Simulation summary

According to HSE06, the (110) surface of YScRuAg (space group P4mm) (11.7 Å film) has a N(E) within ~0.2 eV of EF of 0.552 states/eV per atom.
At the r2SCAN level, the (100) facet of RuMoNb6 (space group I4/mmm) (4.5 Å film) shows a N(E) within ~0.2 eV of EF of 1.135 states/eV per atom.
According to r2SCAN, GaNiPdTi (space group F-43m) has a N(E) within ~0.2 eV of EF of 0.790 states/eV per atom and a Fermi velocity averaged over the Fermi surface of 3.021 10⁵ m/s.
At the PBEsol level, the (001) surface of V2Mo2C3 (space group C2/m) (15.2 Å film) shows a N(E) within ~0.2 eV of EF of 0.591 states/eV per atom.